Simulation summary

formula; system; method; ionization energy [eV]
W₂MoS₆; 2D form, uniaxial ε = +1.2% along the shortest lattice translation; DFT (PBEsol); 5.84